Computed values

BaBi2Nb2O9 (Cmc21), (111) surface; DFT-r2SCAN; surface energy per unit area: 0.83 J/m2
(010) Zr3PbC surface (Cmcm); r²SCAN+rVV10; surface energy per unit area: 1.68 J/m2
(112) Mg5Pd3 surface (I4/mcm); r²SCAN+rVV10; surface energy per unit area: 1.14 J/m2
(310) La3As4 surface (I-43d); DFT-r2SCAN (remark: perhaps lowered by a distortion); surface energy per unit area: 0.44 J/m2
(10-2) LaSb3S6 surface (P2_1/m); DFT-r2SCAN; surface energy per unit area: 0.15 J/m2
AlTaO4 (Pbcn), (001) surface; DFT-r2SCAN; surface energy per unit area: 1.36 J/m2
(012) BaHfSe3 surface (P-1); r²SCAN+rVV10; surface energy per unit area: 0.46 J/m2
(10-11) Ca3Al2O6 surface (R-3m); DFT-r2SCAN; surface energy per unit area: 0.99 J/m2
MgZn3Se4 (I-42m), (110) surface; r²SCAN+rVV10; surface energy per unit area: 0.57 J/m2
MgCd4S5 (I-4), (210) surface; r²SCAN+rVV10; surface energy per unit area: 0.62 J/m2
(100) Th2S3-type Ti2O3 surface (Pnma); DFT-r2SCAN; surface energy per unit area: 1.70 J/m2
(201) VRh surface (Cmmm); DFT-r2SCAN; surface energy per unit area: 2.50 J/m2